First-principles data

At the r2SCAN meta-GGA level, Heusler ScCu2Ga (space group Fm-3m) shows a λ of 0.36, a relative contribution of the three lowest phonon branches to λ of 57 %, a superconducting transition temperature of 0.00 K, a superconducting critical temperature Tc (anisotropic calculation) of 0.00 K, an electronic heat capacity coefficient renormalised by electron-phonon coupling of 4.2 mJ/(K² mol of formula units) and a N(EF) for both spins of 0.33 per eV per atom. According to r2SCAN meta-GGA, nickel digermanide (space group Cmce) has a λ of 0.41, a relative contribution of the three lowest phonon branches to λ of 19 %, a superconducting transition temperature of 0.33 K, a superconducting critical temperature Tc (anisotropic calculation) of 0.37 K, a critical temperature Tc estimated with McMillan's equation of 0.38 K and a superconducting transition temperature from the Allen–Dynes formula of 0.39 K. At the r2SCAN meta-GGA level, NdCuSb2 (space group P4/nmm) shows a λ of 0.43, a relative contribution of the three lowest phonon branches to λ of 32 %, a Tc (superconducting, no 4f moments) of 0.28 K, a superconducting transition temperature from an anisotropic calculation without 4f moments of 0.41 K, a McMillan estimate of Tc with the 4f electrons treated as non-magnetic of 0.34 K and a Tc (Allen-Dynes, no 4f moments) of 0.35 K. At the DFT (PBEsol) level, Nd2Ni7P4 (space group Pmn21) shows a λ of 0.32, a relative contribution of the three lowest phonon branches to λ of 6 %, a Tc (superconducting, no 4f moments) of 0.00 K, a superconducting transition temperature from an anisotropic calculation without 4f moments of 0.00 K, an electronic heat capacity coefficient renormalised by electron-phonon coupling of 24 mJ/(K² mol of formula units) and a N(EF) for both spins of 0.60 per eV per atom. According to PBEsol with spin–orbit coupling, La3Sn7 (space group Cmmm) has a λ of 0.63, a relative contribution of the three lowest phonon branches to λ of 20 %, a superconducting transition temperature of 1.9 K, a superconducting critical temperature Tc (anisotropic calculation) of 2.0 K, a critical temperature Tc estimated with McMillan's equation of 2.1 K and a superconducting transition temperature from the Allen–Dynes formula of 2.1 K. According to r2SCAN meta-GGA, SrMgPd (space group Pnma) has a λ of 0.19, a relative contribution of the three lowest phonon branches to λ of 18 %, a superconducting transition temperature of 0.00 K, a superconducting critical temperature Tc (anisotropic calculation) of 0.00 K, an electronic heat capacity coefficient renormalised by electron-phonon coupling of 3.4 mJ/(K² mol of formula units) and a N(EF) for both spins of 0.40 per eV per atom. At the r2SCAN meta-GGA level, Ti2Ir3In2 (space group R-3m) shows a λ of 0.25, a relative contribution of the three lowest phonon branches to λ of 33 %, a superconducting transition temperature of 0.00 K, a superconducting critical temperature Tc (anisotropic calculation) of 0.00 K, an electronic heat capacity coefficient renormalised by electron-phonon coupling of 7.8 mJ/(K² mol of formula units) and a N(EF) for both spins of 0.38 per eV per atom. According to DFT (PBEsol), Nb7P4 (space group C2/m) has a λ of 0.54, a relative contribution of the three lowest phonon branches to λ of 12 %, a superconducting transition temperature of 2.3 K, a superconducting critical temperature Tc (anisotropic calculation) of 2.3 K, a critical temperature Tc estimated with McMillan's equation of 2.5 K and a superconducting transition temperature from the Allen–Dynes formula of 2.6 K. According to r2SCAN meta-GGA, RhGa3 (space group Cmcm) has a λ of 0.56, a relative contribution of the three lowest phonon branches to λ of 35 %, a superconducting transition temperature of 1.5 K, a superconducting critical temperature Tc (anisotropic calculation) of 1.6 K, a critical temperature Tc estimated with McMillan's equation of 1.7 K and a superconducting transition temperature from the Allen–Dynes formula of 1.8 K. At the PBEsol with spin–orbit coupling level, Hf2NbTe2 (space group I4/mmm) shows a λ of 0.33, a relative contribution of the three lowest phonon branches to λ of 25 %, a superconducting transition temperature of 0.00 K, a superconducting critical temperature Tc (anisotropic calculation) of 0.00 K, an electronic heat capacity coefficient renormalised by electron-phonon coupling of 7.2 mJ/(K² mol of formula units) and a N(EF) for both spins of 0.46 per eV per atom. According to r2SCAN meta-GGA, LaNiP (space group P63/mmc) has a λ of 0.33, a relative contribution of the three lowest phonon branches to λ of 17 %, a superconducting transition temperature of 0.00 K, a superconducting critical temperature Tc (anisotropic calculation) of 0.00 K, an electronic heat capacity coefficient renormalised by electron-phonon coupling of 4.7 mJ/(K² mol of formula units) and a N(EF) for both spins of 0.50 per eV per atom. At the r2SCAN meta-GGA level, Pd3Te2 (space group Cmcm) shows a λ of 0.74, a relative contribution of the three lowest phonon branches to λ of 26 %, a superconducting transition temperature of 2.9 K, a superconducting critical temperature Tc (anisotropic calculation) of 3.1 K, a critical temperature Tc estimated with McMillan's equation of 3.1 K and a superconducting transition temperature from the Allen–Dynes formula of 3.3 K. At the r2SCAN meta-GGA level, Ni3Ge2 (space group Pmma) shows a λ of 0.32, a relative contribution of the three lowest phonon branches to λ of 32 %, a superconducting transition temperature of 0.00 K, a superconducting critical temperature Tc (anisotropic calculation) of 0.00 K, an electronic heat capacity coefficient renormalised by electron-phonon coupling of 7.7 mJ/(K² mol of formula units) and a N(EF) for both spins of 0.50 per eV per atom. According to r2SCAN meta-GGA, YRu4P12 (space group Im-3) has a λ of 0.64, a relative contribution of the three lowest phonon branches to λ of 12 %, a superconducting transition temperature of 5.0 K, a superconducting critical temperature Tc (anisotropic calculation) of 5.8 K, a critical temperature Tc estimated with McMillan's equation of 5.6 K and a superconducting transition temperature from the Allen–Dynes formula of 5.8 K. Measurements on YRu4P12 (Im-3) find a superconducting temperature of 8.5 K (filled skutterudite, approximate). According to PBEsol with spin–orbit coupling, L21 Cu2HfAl has a λ of 0.33, a relative contribution of the three lowest phonon branches to λ of 60 %, a superconducting transition temperature of 0.00 K, a superconducting critical temperature Tc (anisotropic calculation) of 0.00 K, an electronic heat capacity coefficient renormalised by electron-phonon coupling of 3.9 mJ/(K² mol of formula units) and a N(EF) for both spins of 0.31 per eV per atom. At the r2SCAN meta-GGA level, Sr2Pd6As3 (space group P-62m) shows a λ of 0.15, a relative contribution of the three lowest phonon branches to λ of 21 %, a superconducting transition temperature of 0.00 K, a superconducting critical temperature Tc (anisotropic calculation) of 0.00 K, an electronic heat capacity coefficient renormalised by electron-phonon coupling of 6.6 mJ/(K² mol of formula units) and a N(EF) for both spins of 0.22 per eV per atom. According to r2SCAN meta-GGA, YNi2Cu3 (space group P6/mmm) has a λ of 0.14, a relative contribution of the three lowest phonon branches to λ of 27 %, a superconducting transition temperature of 0.00 K, a superconducting critical temperature Tc (anisotropic calculation) of 0.00 K, an electronic heat capacity coefficient renormalised by electron-phonon coupling of 5.0 mJ/(K² mol of formula units) and a N(EF) for both spins of 0.31 per eV per atom. According to r2SCAN meta-GGA, Tb2Pd2In (space group P4/mbm) has a λ of 0.40, a relative contribution of the three lowest phonon branches to λ of 21 %, a Tc (superconducting, no 4f moments) of 0.18 K, a superconducting transition temperature from an anisotropic calculation without 4f moments of 0.27 K, a McMillan estimate of Tc with the 4f electrons treated as non-magnetic of 0.21 K and a Tc (Allen-Dynes, no 4f moments) of 0.21 K. At the r2SCAN meta-GGA level, TiCoGa5 (space group P4/mmm) shows a λ of 0.41, a relative contribution of the three lowest phonon branches to λ of 17 %, a superconducting transition temperature of 0.39 K, a superconducting critical temperature Tc (anisotropic calculation) of 1.2 K, a critical temperature Tc estimated with McMillan's equation of 0.44 K and a superconducting transition temperature from the Allen–Dynes formula of 0.45 K. According to r2SCAN meta-GGA, Ba2Ga7Sn (space group P-4m2) has a λ of 0.39, a relative contribution of the three lowest phonon branches to λ of 15 %, a superconducting transition temperature of 0.17 K, a superconducting critical temperature Tc (anisotropic calculation) of 0.18 K, a critical temperature Tc estimated with McMillan's equation of 0.20 K and a superconducting transition temperature from the Allen–Dynes formula of 0.20 K. According to r2SCAN meta-GGA, Ba4PdZn3 (space group Pmm2) has a λ of 0.72, a relative contribution of the three lowest phonon branches to λ of 40 %, a superconducting transition temperature of 1.7 K, a superconducting critical temperature Tc (anisotropic calculation) of 1.8 K, a critical temperature Tc estimated with McMillan's equation of 1.9 K and a superconducting transition temperature from the Allen–Dynes formula of 1.9 K. According to r2SCAN meta-GGA, LaAuGe (space group P63mc) has a λ of 0.25, a relative contribution of the three lowest phonon branches to λ of 27 %, a superconducting transition temperature of 0.00 K, a superconducting critical temperature Tc (anisotropic calculation) of 0.00 K, an electronic heat capacity coefficient renormalised by electron-phonon coupling of 1.8 mJ/(K² mol of formula units) and a N(EF) for both spins of 0.20 per eV per atom. At the r2SCAN meta-GGA level, Sc2ZrN3 (space group Immm) shows a λ of 0.35, a relative contribution of the three lowest phonon branches to λ of 15 %, a superconducting transition temperature of 0.24 K, a superconducting critical temperature Tc (anisotropic calculation) of 0.53 K, a critical temperature Tc estimated with McMillan's equation of 0.27 K and a superconducting transition temperature from the Allen–Dynes formula of 0.27 K. According to PBEsol with spin–orbit coupling, Mg4Ir7As6 (space group Im-3m) has a λ of 0.36, a relative contribution of the three lowest phonon branches to λ of 15 %, a superconducting transition temperature of 0.10 K, a superconducting critical temperature Tc (anisotropic calculation) of 0.00 K, a critical temperature Tc estimated with McMillan's equation of 0.12 K and a superconducting transition temperature from the Allen–Dynes formula of 0.12 K.